Formula	Space group	System	Theory	Remark	Result
Hf0.5Zr0.5O2:Ca (6.25 cat%) in the monoclinic P21/c phase with compensating V_O on 3.12% of sites	-	in-plane lattice fixed to the polar phase's (001) plane at -2% biaxial strain, most stable orientation of this phase, one Hf15Zr15Ca2O62 special quasirandom structure	DFT (PBEsol)	not checked against measurements	mean static permittivity (at fixed strain) 18.1; static permittivity normal to the film (at fixed strain, with its long axis along the film's normal and its twofold axis in the film's plane) 15.7; mean optical permittivity 5.03; lowest principal static permittivity (at fixed strain) 15.4; middle principal static permittivity (at fixed strain) 19.0; highest principal static permittivity (at fixed strain) 19.8
aqueous cleavage of the Si-N bond of SiF3-NHSiH3 (a cluster model of silicon nitride) by NH2OH (by its O)	-	3 additional explicit H₂O, etchant at 1 mol L⁻¹, associative reaction path	PBE0-D3(BJ)/SMD//B3LYP-D4	this method missed its lab check; the change with temperature is unreliable; another path, with a much lower barrier, may be taken instead; ωB97M-V's Si-N barriers are far below those from measured etch rates	log10 of the Eyring rate per bond in s⁻¹ (80 °C, 1 mol/L of etchant) 6.6
amorphous Al2O3 surface with an OH density of 7.2 nm⁻²	-	Mo(C6H6)2 adsorbed on a full inhibitor layer of acetic acid (bound by AcOH + OH* → C2H3O2* + H2O; 5.4 per nm²), less one molecule per cell,, 1.11 nm² supercell	transition-state theory on r2SCAN+rVV10	not checked against measurements; a structure isn't fully relaxed; one patch of a glass that a learned potential made; the reference layer relaxed to a lower form; the slab has a lower form; with estimated vibrations	Arrhenius activation energy of molecular desorption (250 °C) 0.66 eV; log10 of the prefactor of molecular desorption in s⁻¹ (250 °C) 16.4; log10 of the rate constant of molecular desorption in s⁻¹ (150 °C) 8.5; log10 of the rate constant of molecular desorption in s⁻¹ (250 °C) 10.1; log10 of the rate constant of molecular desorption in s⁻¹ (350 °C) 11.1
In-Zn-O in the amorphous phase (In:Zn at. ratio 1:5)	-	interstitial H (charge 0; as H on metal; nearest metals Zn at 1.8 Å, In at 2.0 Å, Zn at 2.8 Å, Zn at 2.9 Å and Zn at 3.0 Å)	LAK on r2SCAN geometries	not checked against measurements; a learned potential made the glass; the structure isn't a minimum in HSE06; this form is never the stable one in HSE06	standard deviation of the whole ESR pattern from In, Ga and H hyperfine splittings 23.5 mT; standard deviation of the whole ESR pattern from In, Ga and H hyperfine splittings (without the nucleus that adds most) 15.4 mT; participation ratio of the spin (as a share of a cell of about 150 atoms) 0.050
(Mg, Ti)-codoped w-GaN with Mg on 16.7% and Ti on 16.7% of cation sites	-	(0001)-oriented film at -2% biaxial strain, single Ga32Mg8Ti8N48 special quasirandom structure, monodomain	r2SCAN+rVV10	-	clamped-ion piezoelectric constant e33 -0.98 C/m²; internal-strain part of the piezoelectric constant e33 1.72 C/m²; clamped-ion elastic constant C33 431 GPa
N_O in a-In2O3	-	for EF at the conduction band minimum and ½N2 and ½O2 reservoirs, at the oxygen site formerly bound to indium at 2.04, 2.05 and 2.10 Å	HSE06 (relaxed in HSE06)	a learned potential made the glass; not checked against measurements, and a related check on crystals missed; one site in one model; may include the glass's own relaxation	formation energy (charge +1) 4.38 eV; formation energy (charge 0) 4.55 eV; formation energy (charge -1) 4.14 eV
a-ZrO2	-	reaction Zr-O + H2 → Zr-H + H-O of one molecule with one Zr-O bond, at a typical 2.02 Å bond making Zr–O–Zr angles of 107° and 145°, target Zr bonded to 7 O, leaving O to 3 Zr	rev-vdW-DF2 on r2SCAN+rVV10 geometries	not checked against measurements; a learned potential made the glass; the search is unsure in glasses with a metal	energy of the molecule beside the bond before it reacts (relative to the free gas and the empty glass) 0.87 eV
aqueous-phase scission of the germanium–silicon bond in Ge(SiH3)F2-SiH3 (a molecular model for SiGe) by HF	-	adduct-free direct pathway, 1 M etchant, 3 added explicit waters	LC-ωPBE-D3(BJ)/SMD//B3LYP-D4	this method missed its lab check	Gibbs energy of the reactant complex relative to the separated reactants (25 °C) 19.1 kJ/mol; Gibbs energy of the transition state relative to the separated reactants (Ge-F forms, Ge-Si breaks and 3 H transfers, 25 °C) 173.2 kJ/mol; Gibbs energy of the product complex relative to the separated reactants (25 °C) -1.8 kJ/mol
a 5-atom Fe cluster on bare TiN(111), ending in Ti	-	lowest flat-lying form	DFT (PBEsol)	the slab's magnetism may be an artefact; its magnetic state differs between methods	shortest Fe-Fe distance within the cluster 2.27 Å; shortest distance to a surface Ti atom 2.33 Å; net Bader charge on the cluster -2.58 e; net Hirshfeld spin moment on the cluster 11.1 μB; adhesion energy against the free cluster frozen in this shape (positive if bound) 13.22 eV
the reaction NiCl* + H* → Ni* + HCl* on Si-terminated NiSi2(111)	-	-	harmonic transition-state theory on optB88-vdW//rev-vdW-DF2	the same calculation in rev-vdW-DF2 missed its lab check on barriers; the path may rise further; only an estimate, as no saddle converged	log10 of the forward rate constant in s⁻¹ (200 °C, per site at unit coverages) 0.1; log10 of the forward rate constant in s⁻¹ (300 °C, per site at unit coverages) 2.5; log10 of the forward rate constant in s⁻¹ (400 °C, per site at unit coverages) 4.1; log10 of the backward rate constant in s⁻¹ (300 °C, per site at unit coverages) 11.6
Li	Fm-3m	-	TASK	not checked against measurements	Fermi surface area summed over both spins 31.7 Å⁻²; mean Fermi velocity 11.0 ×10⁵ m/s; density of states at the Fermi level 0.396 states/(eV atom)
transition state of the gas-phase ligand exchange Rh(CH2CHCH2)(CO)2 + SiH3N(CH3)2 → Rh(N(CH3)2)(CO)2 + SiH3CH2CHCH2	-	S = 0 pathway	ωB97X-D3(BJ)	-	magnitude of the imaginary frequency 316 cm-1; total Hirshfeld charge on the first reactant's atoms 0.15 e
non-crystalline In–Ga–Zn oxide with [In]:[Ga]:[Zn] = 4:2:3	-	O atom (neighbours Ga at 1.89 Å (which has 4 O), Ga at 1.92 Å (5 O), In at 2.29 Å (5 O), In at 2.30 Å (6 O)), defect-free, melt-quenched sample 1, broadened by 1 eV, energy scale aligned to the experimental peak of ZnO	r2SCAN with a full core hole	not checked against measurements; a learned potential made the glass	peak cross-section of the O K-edge absorption (1st of 3 peaks) 1.30 Mb; peak cross-section of the O K-edge absorption (2nd of 3 peaks) 0.81 Mb; peak cross-section of the O K-edge absorption (3rd of 3 peaks) 0.66 Mb
gas-phase dissociation HfCp → Hf + Cp	-	-	PBE0-D3(BJ)//ωB97X-D3(BJ)	not checked against measurements; an atom's spin-orbit lowering may be too small	bond dissociation energy at 0 K 4.27 eV
Ru(0001) with a terrace O density of 1.0 per nm²	-	etch step *RuO2 + *O → RuO3(g) (the Ru is an adatom, and takes O from the terrace), 1.01 nm² surface cell	rev-vdW-DF2//r2SCAN+rVV10	not checked against measurements	desorption energy of the gaseous product 4.37 eV; desorption energy of the gaseous product (from its lowest adsorbed form found) 4.84 eV
amorphous HfO2 surface with an OH density of 6.7 nm⁻²	-	tetrakis(dimethylamido)hafnium adsorbed on a full inhibitor layer of butylphosphonic acid (bound by BuPO3H2 + OH* → PC4H10O3* + H2O; 3.3 per nm²), less one molecule per cell,, 1.19 nm² supercell	transition-state theory on rev-vdW-DF2//r2SCAN+rVV10	not checked against measurements; one patch of a glass that a learned potential made; with estimated vibrations	Arrhenius activation energy of molecular desorption (250 °C) 0.86 eV; log10 of the rate constant of molecular desorption in s⁻¹ (150 °C) 8.8; log10 of the rate constant of molecular desorption in s⁻¹ (250 °C) 10.8; log10 of the rate constant of molecular desorption in s⁻¹ (350 °C) 12.1
Mo(110) surface with a 1/2 ML (2×1) oxygen overlayer in threefold sites	-	surface Mo atom (bonded to O and 10 Mo, and to O of the adsorbate; 1.1 Å below the adsorbate-free surface's top heavy atom) beside intact adsorbed acetone, coverage = 0.89/nm2	r2SCAN on r2SCAN+rVV10 geometries	-	Bader charge of Mo (ground state) 0.55 e; Bader charge of Mo (with the core hole, counting its charge) 0.12 e
amorphous HfSiO4 with one added Ru atom	-	charge state +4, averaged over the lowest-energy site in each cell	r2SCAN meta-GGA	this method missed its lab check; a learned potential made the glass	distance from Ru to its nearest atom 1.85 Å
CH3NH2 on Si-terminated CoSi2(111)	-	-	detailed balance with unit sticking on optB88-vdW//rev-vdW-DF2	the same calculation in rev-vdW-DF2 missed its lab check on binding energies	log10 of the desorption rate constant in s⁻¹ (200 °C) 5.3; log10 of the desorption rate constant in s⁻¹ (300 °C) 7.2; log10 of the desorption rate constant in s⁻¹ (400 °C) 8.5
SiMe3(OMe) adsorbed on bare θ-TaN(0001), ending in Ta	-	coverage 1.12 per nm², intact	r2SCAN+rVV10	the surface is metastable, as it has a lower form; at best metastable, as a reacted form is lower in r2SCAN+rVV10	shortest bond from adsorbate C to surface Ta 2.64 Å; shortest bond from adsorbate O to surface Ta 2.15 Å; shortest bond from adsorbate H to surface Ta 2.05 Å; largest change in Si-O bond length on adsorption 0.069 Å; largest change in Si-C bond length on adsorption 0.050 Å; largest change in C-H bond length on adsorption 0.049 Å
H2O on an amorphous SiO2 surface with an Si-CH3 density of 4.1 nm⁻²	-	undissociated, 0.69 molecules/nm²	CCSD(T)-corrected RPA+rSE//r2SCAN+rVV10	not checked against measurements; one small patch, and a learned potential made the glass	adsorption energy (negative if bound) -0.36 eV
amorphous InGaZnO4	-	Zn atom (bonded to 4 O; 3.95 Å from the defect) at an O vacancy holding two H (charge 0; as two H on metals; the missing O was bonded to 1 In, 1 Ga and 1 Zn; nearest metals Ga at 1.9 Å, Zn at 2.3 Å, In at 2.5 Å, Ga at 2.8 Å and Ga at 3.1 Å)	r2SCAN meta-GGA	not checked against measurements; a learned potential made the glass; includes a lasting rearrangement of the glass; with the core hole its sign may differ	initial-state Zn 1s binding-energy shift (relative to its element's mean in the defect-free film) -0.05 eV; initial-state Zn 1s binding-energy shift (relative to the same atom without the defect) -0.05 eV
gas-phase dissociative ionization e⁻ + TaCl4(acac) → TaCl3(acac) + Cl⁺ + 2 e⁻	-	acac: acetylacetonato	B2GP-PLYP-D3(BJ)//ωB97X-D3(BJ)	not checked against measurements	thermochemical threshold energy at 0 K 16.69 eV
AlN(0001), with NH2 on three in four of the top Al atoms and NH3 on the rest	-	reaction Mo(CO)6 → Mo(CO)5* + CO, 1.00 nm² cell	ωB97M-V//r2SCAN+rVV10	r2SCAN+rVV10 missed its lab check on barriers; the polar slab has an unscreened field	activation barrier (from the adsorbed state) 1.35 eV; transition-state energy (relative to the separated reactants) 0.84 eV
unimolecular gas-phase decomposition of ZrCl3(OCH2CF3) to ZrCl3 + OCH2CF3	-	-	ωB97M-V//ωB97X-D3(BJ)	not checked against measurements	bond dissociation energy at 0 K 4.95 eV
silicon	-	substitutional nickel impurity, charge +1, spin 1/2, about C3v symmetry, nucleus: Ni with 4 Si at 2.28 to 2.29 Å, part of the defect and with the most spin	PBEsol on HSE06 geometries	sensitive to the k-mesh	net spin on the atom (in its Voronoi cell) 0.232 electrons
NH3 + F → NH2 + HF reaction with all species adsorbed on Ir(211)	-	-	optB88-vdW//rev-vdW-DF2	the same calculation in rev-vdW-DF2 missed its lab check; a lower minimum lies just before the saddle	activation barrier from the separately adsorbed reactants 0.83 eV
single H atom inserted into amorphous Pd80Si20	-	single-cell value without ZPE, topmost saddle of the optimal percolation path, neighbors Pd (1.74 Å), Pd (1.75 Å), Pd (1.82 Å)	RPBE on rescaled r2SCAN geometries	the same calculation in r2SCAN missed its lab check on diffusion barriers; for H in metallic glasses such barriers are mostly above the measured ones; a learned potential made the glass	activation energy of permeation (per atom, from H2 gas) 0.33 eV; activation energy of diffusion 0.33 eV
gas-phase reaction Sn(NEt2)4 → Sn(NEt2)3 + NEt2	-	-	a collision-limit estimate on PBE0-D3(BJ)	not checked against measurements	log10 of an upper bound on the high-pressure rate constant in s⁻¹ (200 °C) -2.2; log10 of an upper bound on the high-pressure rate constant in s⁻¹ (300 °C) 1.9; log10 of an upper bound on the high-pressure rate constant in s⁻¹ (400 °C) 4.8
an isolated pair of neutral Ne and Cu atoms	-	lowest electronic state found, relative to the separate atoms	scalar-relativistic PBE0	not checked against measurements	interaction energy (1.6 Å apart) 2.432 eV; interaction energy (1.8 Å apart) 1.136 eV; interaction energy (2 Å apart) 0.587 eV; interaction energy (2.2 Å apart) 0.321 eV; interaction energy (2.4 Å apart) 0.179 eV; interaction energy (2.6 Å apart) 0.099 eV
wurtzite Al0.75Sc0.25N with Mg on 2.08% of the cation sites and O on 2.08% of the anion sites	-	stress-free, one quasi-random Al35Sc12MgN47O cell, uniform polarization reversal through the layered hexagonal structure	DFT-LDA	the same calculation in r2SCAN+rVV10 missed its lab check; real films switch at far lower fields	intrinsic coercive field from the path's steepest slope (forward) 12.7 MV/cm; intrinsic coercive field from the path's steepest slope (backward) 12.5 MV/cm
gas-phase reaction MoOF4 + HOSiH2OSiH2OH → MoO(OSiH2OSiH2OH)F3 + HF	-	second reactant: a molecular model of a pair of neighbouring silanols; surface modeled: silica	PBE0-D3(BJ)//ωB97X-D3(BJ)	not checked against measurements; the new group bends back onto the metal, which a surface may not allow	reaction enthalpy at 298 K -40.5 kJ/mol